Computed values

[r2SCAN+rVV10] monoclinic NiSc3I3 (No. 11): net magnetic moment μ = 0.00 μB/atom
[r2SCAN meta-GGA] tetragonal Co2PdPt3 (No. 123): stiffness matrix element C11 = 436 GPa, stiffness matrix element C12 = 97.2 GPa, stiffness matrix element C13 = 175 GPa, stiffness matrix element C33 = 309 GPa, stiffness matrix element C44 = 104 GPa, stiffness matrix element C66 = 50.1 GPa
[r2SCAN meta-GGA] cubic NbCo4Ga (No. 216): perceptual lightness L* = 80, a* = 3, CIELAB b* = 2, C*_ab = 3
[r2SCAN+rVV10 shifted to the HSE06 gap] monoclinic C10H6N8 (No. 14): n (λ = 589 nm, E at 18° to c) = 1.63, n_b(589 nm) = 1.92, RI at 589 nm (vibration direction 20° from a) = 2.29